formula, space group, theory, net magnetization [μB/atom], experiment
cubic MgMnNiRh, "F-43m, #216", r2SCAN, 1.1, -
triclinic C18H24CuN2O16S2, "P-1, #2", r2SCAN+rVV10, 0.0, -
MoNi5Pt6, Immm, r2SCAN, 0.2, -
rhombohedral EuZr(BO3)2, "R-3, #148", r2SCAN, 0.7, -
hexagonal UGa2, "P6/mmm, #191", r2SCAN, 0.0, "saturation moment per atom 0.903 μB (hexagonal, single crystal, 4.2 K, easy direction)"
monoclinic Ni2MnS6, "C2/m, #12", r2SCAN+rVV10, 0.0, -
Mn23B3C3, R3m, r2SCAN, 0.1, -
Ba3RuO6, C2/m, r2SCAN, 0.0, -
triclinic MnC10O2N8H8, "P-1, #2", r2SCAN+rVV10, 0.0, -
monoclinic Pd2VSe6, "C2/m, #12", r2SCAN+rVV10, 0.2, -
tetragonal Hf2FeRu, "P4/mmm, #123", r2SCAN, 0.0, -
monoclinic Rb3USe4, "P2/c, #13", r2SCAN+rVV10, 0.0, -
trigonal Ba2Mn2F11, "P32, #145", r2SCAN+U, 0.5, -
monoclinic Sc4FeAu, "C2/c, #15", r2SCAN, 0.0, -
monoclinic FeSi, "C2/m, #12", r2SCAN, 0.0, "FeSi (phase not stated): saturation moment per atom 0.1 μB (5 K, disordered alloy, per Fe atom, magnetisation measurements)"
triclinic Cu4(PO4)3, "P-1, #2", r2SCAN, 0.0, -